{"formula": "interstitial Rh in amorphous Hf2Si2O5N2", "case": "mean over the most stable site of each cell", "xc": "PBEsol on r²SCAN geometries", "remark": "not checked against measurements; a learned potential made the glass; charge or spin leaves the guest in some cells; this method may prefer other sites", "transition level ε(3+/+) measured from the VBM [eV]": 0.75}
{"formula": "α-cristobalite SiO2(101) with a single-silanol density of 4.9 nm⁻²", "case": "band of the bend of OH bonded to B and Hf (the higher in wavenumber of 2 such; one mode per cell) at the reacting site after the step B-O-H* + HfCl4 → B-O-HfCl3* + HCl (earlier: BCl3 binds at O-H and loses Cl as HCl, then H2O replaces the grafted group's Cl with OH, releasing HCl (twice)), slab model with a cell area of 1.6 nm²", "xc": "GGA-PBEsol", "remark": "not checked against measurements; the product may have lower forms", "IR intensity per cell with the field normal to the surface [km/mol]": 0.2}
{"formula": "Ta4N5", "sg": "I4/m", "case": "C trapped at a vacancy of N, the lowest of the inequivalent N sites, C next to 5 Ta, including the vacancy's formation, C taken from CH4 with release of H2, removed N referred to the pure element", "xc": "r²SCAN+rVV10 on rescaled r²SCAN geometries", "remark": "not checked against measurements", "solution energy without ZPE correction [eV]": 2.62, "energy of solution corrected for zero-point vibrations using r2SCAN frequencies [eV]": 2.08}
{"formula": "β-Ga2O3", "sg": "C2/m, #12", "case": "iron–zirconium defect pair (Fe_Ga–Zr_Ga), charge +1, spin 5/2, on the Ga site with 6 O at a mean 2.00 Å and the Ga site with 6 O at a mean 2.00 Å, about C1 symmetry, nucleus: O with 2 Ga at 1.84 Å and 1 Fe at 1.96 Å, 1.96 Å from the atom with the most spin", "xc": "r²SCAN on HSE06 geometries", "¹⁷O nuclear quadrupole coupling e²Qq/h [MHz]": 5.70, "∫(ρ↑ − ρ↓) dV over the atom's Voronoi cell [electrons]": 0.129}
{"formula": "a bilayer of HfSSe (S-Hf-Se from the bottom) in AbC AcB stacking", "case": "sites lettered from the bottom, anions in capitals", "xc": "HSE06 on r²SCAN+rVV10 geometries", "remark": "not checked against measurements", "calculated bandgap [eV]": 1.48}
{"formula": "(2×1) Si(001) with H termination everywhere else", "case": "band of the rock of GeH3 bonded to Ge (mixed with the rock of GeH3 bonded to Si; 2 modes per cell) at the reacting site after the step Ge2H6(g) → GeH3* + GeH3* (at neighbouring atoms of two dimers in one row (bare Si and bare Ge)), slab model with a cell area of 2.4 nm²", "xc": "r²SCAN+rVV10", "remark": "not checked against measurements; the product may have lower forms", "IR intensity per cell with the field normal to the surface [km/mol]": 1.4}
{"formula": "O interstitial near the Al2O3–Si(001) interface", "case": "0.6 Å into the Si from interface 2, the lower (001) face of Si against Al2O3, bonded to 2 Si at charge 0, bonded to 2 Al at charge -2, Fermi level at the VBM of Si, against O2 molecules", "xc": "r²SCAN", "remark": "one site in one model; not converged with the cell's size; not checked against measurements", "E_form(q = 0) [eV]": -3.72}
{"formula": "reaction AlH2(Cp)* → AlH(Cp)* + H* on Al/Cu-terminated θ-CuAl2(101)", "xc": "harmonic transition-state theory on RPBE//rev-vdW-DF2", "remark": "an earlier saddle may be higher", "log10 of the forward rate constant in s⁻¹ at 200 °C": 13.0, "log10 of the forward rate constant in s⁻¹ at 300 °C": 13.1, "log10 of the forward rate constant in s⁻¹ at 400 °C": 13.1, "log10 of the site-normalized backward rate constant in s⁻¹ at unit coverages, 300 °C": 7.8, "log10 of the fraction of gas-phase collisions with the surface that lead to reaction at 300 °C": -0.3}
{"formula": "a regular Ge-Ge bond near the interface of nitrided GeO2 on Ge(001)", "case": "1.1 Å into the Ge from interface 2", "xc": "TASK", "remark": "one site in one model; one charge is only metastable; its rebonding leaves an atom further out short of a bond; the same calculation in HSE06 missed its lab check", "ε(+2/+1) − E_VBM, Ge [eV]": -0.14, "ε(+1/0) − E_VBM, Ge [eV]": -1.75}
{"formula": "clean W(110) surface", "case": "C atom (bonded to 3 H and C; 4.2 Å above the adsorbate-free surface's top heavy atom) of intact adsorbed ZnEt2, coverage = 0.88/nm2", "xc": "r²SCAN ΔSCF on r²SCAN+rVV10 geometries", "remark": "not checked against measurements; at best metastable, as a reacted form is lower; a charge-transfer final state, so the main line may lie higher", "C 1s core-level shift vs. C bonded to 3 H and C in gaseous DEZ (adsorbate-free surface work function added) [eV]": -1.15, "final-state (screening) part of the C 1s shift (relative to C bonded to 3 H and C in gaseous ZnEt2, after adding the adsorbate-free surface's work function) [eV]": -1.79}
{"formula": "diamond-cubic Ge", "sg": "Fd-3m, #227", "case": "boron–antimony defect pair (B_Ge–Sb_Ge), at the measured lattice, charge 0, atom: Sb with 1 B at 2.33 Å and 3 Ge at 2.65 Å, part of the defect", "xc": "PBEsol ΔSCF on r²SCAN geometries", "remark": "such values missed their lab check, which had only other elements; one k-point can split like atoms by about 0.3 eV", "ΔEB(Sb 3d) relative to Sb_Ge (q = +1) [eV]": -0.21}
{"formula": "short-circuited metal-insulator-metal stack (metal: Al(111), insulator: wurtzite AlN(0001))", "case": "8 cation planes thick, fcc Al strained to fit the film, abrupt single-domain model, polarized from bottom to top, with one N vacancy in the outermost layer at the bottom interface, one per 58 Å², neutral cell, planes counted from the interface that the polarization points away from", "xc": "r²SCAN+rVV10", "remark": "not checked against measurements; an electrode reconstructed", "out-of-plane component of the cation–anion relative polar displacement for cation layer 1 [Å]": 0.58, "out-of-plane component of the cation–anion relative polar displacement for cation layer 2 [Å]": 0.59, "out-of-plane component of the cation–anion relative polar displacement for cation layer 3 [Å]": 0.59, "out-of-plane component of the cation–anion relative polar displacement for cation layer 4 [Å]": 0.59, "out-of-plane component of the cation–anion relative polar displacement for cation layer 5 [Å]": 0.59, "out-of-plane component of the cation–anion relative polar displacement for cation layer 6 [Å]": 0.59}
{"formula": "InGaZnO4 (amorphous, low density, 5.53 g/cm³)", "case": "In atom (bonded to 5 O and 1 H; to 5 O without the defect; 2.11 Å from the defect) at an O vacancy holding two H (charge 0; as two H on metals; the missing O was bonded to 3 In and 1 Ga; nearest metals Ga at 1.9 Å, In at 2.3 Å, In at 2.4 Å, In at 2.8 Å and Zn at 3.3 Å)", "xc": "r²SCAN", "remark": "not checked against measurements; a learned potential made the glass; includes a lasting rearrangement of the glass; with the core hole its sign may differ", "initial-state In 1s binding energy relative to the average for indium in the defect-free film [eV]": -0.19, "In 1s BE shift (initial state only, same atom, defective minus pristine) [eV]": 0.06}
{"formula": "BAs", "sg": "F-43m, #216", "case": "stretched along [100] with all other stress components relaxed to a constant 8 GPa hydrostatic pressure, stress and strain in excess of their hydrostatic values", "xc": "r²SCAN", "tensile stress (true) at 1% extension [GPa]": 2.86, "tensile stress (true) at 2.5% extension [GPa]": 7.18, "tensile stress (true) at 5% extension [GPa]": 14.4, "tensile stress (true) at 7.5% extension [GPa]": 21.5, "tensile stress (true) at 10% extension [GPa]": 28.3, "tensile stress (true) at 12.5% extension [GPa]": 34.9}
{"formula": "amorphous In-Ga-Zn-O (In:Ga:Zn = 3:2:1)", "case": "O atom (neighbours Ga at 1.91 Å (which has 5 O), Zn at 1.97 Å (4 O), Ga at 1.98 Å (4 O), In at 2.23 Å (6 O); 2.34 Å from the defect) at an O vacancy (charge 0; the missing O was bonded to 1 In, 2 Ga and 1 Zn; nearest metals In at 1.6 Å, Ga at 1.6 Å, Ga at 2.7 Å, Zn at 3.1 Å and Ga at 3.2 Å)", "xc": "r²SCAN", "remark": "not checked against measurements; a learned potential made the glass; the structure isn't a minimum in HSE06; with the core hole its sign may differ", "initial-state O 1s binding energy relative to the average for oxygen in the defect-free film [eV]": 0.40, "O 1s BE shift (initial state only, same atom, defective minus pristine) [eV]": 0.33}
{"formula": "gaseous ZnHPh", "case": "name: hydrido(phenyl)zinc", "xc": "G0W0@ωB97X-D3(BJ)//ωB97X-D3(BJ)", "remark": "not checked against measurements", "binding energy of occupied level 2 counted down from the HOMO, degenerate levels counted once [eV]": 9.9, "binding energy of occupied level 3 counted down from the HOMO, degenerate levels counted once [eV]": 11.9, "binding energy of occupied level 4 counted down from the HOMO, degenerate levels counted once [eV]": 12.0, "binding energy of occupied level 5 counted down from the HOMO, degenerate levels counted once [eV]": 12.4, "binding energy of occupied level 6 counted down from the HOMO, degenerate levels counted once [eV]": 13.5, "binding energy of occupied level 7 counted down from the HOMO, degenerate levels counted once [eV]": 14.3}
{"formula": "[TaO(C6H5O7)(OH)2]²⁻ anion in water", "case": "distorted octahedral, singlet, ligand bound by 1 alcohol O and 2 carboxyl O, protonated at carboxyl O; ligand, in any protonation state: citrate", "xc": "ωB97M-V/SMD//B3LYP-D4 with no outer waters", "highest occupied orbital eigenvalue εH [eV]": -9.667, "E_LUMO (possibly a diffuse state) [eV]": 0.870, "continuum solvation energy [kJ/mol]": -735.8, "molecular dipole moment referenced to the center of mass [D]": 6.85}
{"formula": "amorphous In-Ga-Zn oxide (In:Ga:Zn = 4:1:1)", "case": "O atom (bonded to 1 In, 1 Ga and 2 Zn; 2.77 Å from the defect) at an O vacancy with one H 2.6 Å away (charge -1; as H on metal; the missing O was bonded to 3 In and 1 Zn; the metals nearest to the vacant site are Ga at 1.7 Å, In at 1.7 Å, In at 2.5 Å, In at 2.9 Å and Zn at 3.2 Å)", "xc": "HSE06 on r²SCAN geometries", "remark": "such values missed their lab check; a learned potential made the glass; metals trap two of the electrons, and in HSE06 such forms are almost never as stable as charge +1", "C_Q(¹⁷O) [MHz]": -2.38}
{"formula": "InAl3P4", "sg": "P-43m", "case": "Li on Al's site, an ordered alloy", "xc": "r²SCAN with HSE06 band edges", "remark": "a further charge may be stable", "maximum stable charge state [e]": 4, "minimum stable charge q_min [e]": -2}
{"formula": "amorphous In-Ga-Zn-O (In:Ga:Zn = 4:2:3)", "case": "Ga atom (neighbours O at 1.82, 1.86 and 1.93 Å; H at 1.56 Å; nearest metal Zn at 2.84 Å; 1.56 Å from the defect) at an O vacancy holding one H (charge -1; as H on metal; the missing O was bonded to 1 In, 1 Ga and 1 Zn; nearest metals Ga at 1.8 Å, Zn at 2.5 Å, In at 2.6 Å, Zn at 3.0 Å and In at 3.5 Å)", "xc": "HSE06 on r²SCAN geometries", "remark": "such values missed their lab check; a learned potential made the glass; it may ionize in a larger cell; metals trap two of the electrons, and in HSE06 such forms are almost never as stable as charge +1; the sign means little, as η is near 1", "nuclear quadrupole coupling constant C_Q of ⁷¹Ga [MHz]": 28.2, "EFG tensor asymmetry": 0.91}
{"formula": "flat-constrained layered hexagonal AlN with 8.33% As substitution on the anion sublattice", "case": "fully relaxed Al48N44As4 supercell", "xc": "HSE06 on r²SCAN+rVV10 geometries", "remark": "not checked against measurements", "ΔEv relative to wurtzite (anion alignment) [eV]": 0.16, "conduction band minimum relative to that of the wurtzite phase, anion-aligned [eV]": -1.31}
{"formula": "amorphous In-Ga-Zn-O (In:Ga:Zn = 3:1:2)", "case": "O atom (bonded to 2 In and 2 Ga; 3.97 Å from the defect) at an O vacancy holding one H (charge -1; as H on metal; the missing O was bonded to 1 In and 3 Zn; nearest metals Zn at 1.7 Å, Zn at 1.9 Å, In at 2.0 Å, Zn at 2.1 Å and Zn at 3.3 Å)", "xc": "r²SCAN", "remark": "such values missed their lab check; a learned potential made the glass; it may ionize in a larger cell; metals trap two of the electrons, and in HSE06 such forms are almost never as stable as charge +1", "C_Q(¹⁷O) [MHz]": 3.78, "EFG tensor asymmetry": 0.45}
{"formula": "rutile SnO2", "sg": "P42/mnm", "case": "Zn on Sn's site, net spin 3 μB at charge +1 and 2 μB at charge 0", "xc": "DD-r²SCAN", "remark": "the same atoms are lower as another defect; such values missed their lab check", "reorganisation energy λ for q = +1, starting at the q = 0 equilibrium geometry [eV]": 1.16, "Huang–Rhys factor S for relaxation in charge state +1 from the geometry of charge state 0": 37, "effective phonon energy ħΩ in charge state +1, along the +1/0 configuration coordinate [meV]": 26, "reorganisation energy λ for q = 0, starting at the q = +1 equilibrium geometry [eV]": 1.27, "Huang–Rhys factor S for relaxation in charge state 0 from the geometry of charge state +1": 37, "effective phonon energy ħΩ in charge state 0, along the +1/0 configuration coordinate [meV]": 29}
{"formula": "bixbyite In2O3", "sg": "Ia-3", "case": "Na on In's site, C2-symmetric In site, charge -2, no free-carrier scattering, 1e20 defects/cm³", "xc": "HSE06 (partly with r²SCAN force constants) + T-matrix and Boltzmann transport", "remark": "the same calculation in r2SCAN missed its lab check on dopants that give free carriers; the change in the bonds probably reaches beyond the atoms calculated", "LTC at 300 K with the defect modelled solely by its mass difference ΔM [W/(m·K)]": 12.3}